First-principles data

- Pt9 Sb1 Zn2 [P4/mmm], Cl_i: r²SCAN volume change on inserting one Cl atom 27.7 Å³, M_tot(host cell + one Cl atom) − M_tot(host cell) 0.00 Bohr magnetons
- L12 titanium trialuminide(1 1 1) surface: r²SCAN work function φ 4.42 eV
- Ba16 Se32 Sn1 Ti7 [Cm]: HSEsol formation energy -1.86 eV atom⁻¹
- Ge3 Mn2 Rh1 [Cmmm]: r²SCAN formation energy -0.20 eV atom⁻¹
- Cr2 Ga1 Mn3 [P4/mmm]: r²SCAN largest local moment 3.77 Bohr magnetons, μ_0M_s 0.66 T, magnitude of the spin polarisation of the Fermi-level density of states 14 %
- Sr3MgIrO6 [R-3c]: HSE theoretical smallest direct band-gap energy Eg,dir 1.48 eV
- Bi1 Li6 Pb1 [P4/mmm]: r²SCAN+rVV10 theoretical density 5.16 g/cm³, energy relative to competing phases 11 meV per atom, cohesive energy per atom 2.41 eV atom⁻¹, density of states at the Fermi level 0.20 per eV per atom
- DyZnPO [R-3m]: r²SCAN formation energy -2.11 eV atom⁻¹
- BaYCuTe3 [Cmcm]: r²SCAN+rVV10 formation energy -1.48 eV atom⁻¹
- L-LiTa3O8: HSE theoretical smallest direct band-gap energy Eg,dir 5.34 eV
- barium zincate (BaZnO2) [P3_121]: r²SCAN surface oxygen vacancy formation energy 3.60 eV
- Gd3Pd4Si4 [Immm]: r²SCAN+rVV10 shear modulus μ 46 GPa, modulus of elasticity 123 GPa
- CdSc2S4 [Fd-3m]: r²SCAN cell volume per atom 22.3 Å^3/atom
- C4 O2 Zr9 [P-3c1]: r²SCAN cell volume per atom 15.1 Å^3/atom
- spinel CuAl5S8: HSE theoretical VBM–CBM gap 2.49 eV
- stibioclaudetite (SbAsO3), (0 1 0) facet: HSE06, as a correction to r²SCAN+rVV10 ionization energy (HSE06) 6.21 eV, E_vac − EC (HSE06) 1.75 eV
- Hf4 N5 Na1(0 1 1) surface [Immm]: r²SCAN surface energy σ 1.46 J/m^2
- 2H-SiC [P63mc]: QSGW with the vertex quasiparticle band gap from QSGW including vertex corrections 3.71 eV, Eg^dir (QSGW + vertex) 5.52 eV; vs experiment: band gap = 3.3 eV (2H); SiC (cubic, F-43m): smallest direct gap = 6.0 eV (300 K)
- Bi1 Te2 Y3 [Immm]: r²SCAN theoretical density 6.73 g/cm³, energy relative to competing phases 13 meV per atom, cohesive energy per atom 4.61 eV atom⁻¹, density of states at the Fermi level 0.48 per eV per atom
- Mg4 Ni1 Sn1 [Immm]: r²SCAN magnetic moment 0.00 μB per atom
- Co4 Ga1 Ge3 [R3]: r²SCAN current spin polarization (I_maj − I_min)/(I_maj + I_min) 100 %, smallest unscreened plasma frequency for any polarisation direction 2.68 eV, maximum plasma frequency over all directions 2.81 eV, resistivity–mean free path product 31.9 10⁻¹⁶ Ω m², ρ × λ (best axis) 28.7 10⁻¹⁶ Ω m², ρλ along the worst axis 33.8 10⁻¹⁶ Ω m²
- SnGe7Si16S48 [C2]: r²SCANh theoretical VBM–CBM gap 2.74 eV
- perovskite CaNbO3, O_i: r²SCAN interstitial oxygen binding energy 3.33 eV, volume change on inserting one O atom 2.3 Å³, M_tot(host cell + one O atom) − M_tot(host cell) 0.11 Bohr magnetons
- La2AgIn3 [P3m1]: r²SCAN mean energy for a set of vacant lattice sites 1.53 eV